DFT results

| crystal | method | remark | thermochemical onset at 0 K [eV] |
|---|---|---|---|
| gas-phase dissociative electron attachment e⁻ + GeMe2F2 → GeMe2F⁻ + F | r²SCAN-D4//ωB97X-D3(BJ) | not checked against measurements | 4.01 |
| electron-impact dissociative attachment of IrOCl gas forming IrCl and O⁻ | CCSD(T)//ωB97X-D3(BJ) | not checked against measurements; some of this molecule's thresholds have a large triples correction; spin-contaminated | 4.11 |
| gas-phase ion-pair formation e⁻ + WOCl4(PMe3) → WCl4(PMe3)⁺ + O⁻ + e⁻ | ωB97M-V//ωB97X-D3(BJ) | not checked against measurements | 11.30 |
| gas-phase electron-impact dissociative ionization CH2BrI + e⁻ → Br⁺ + CH2I + 2e⁻ | ωB97M-V//ωB97X-D3(BJ) | - | 14.40 |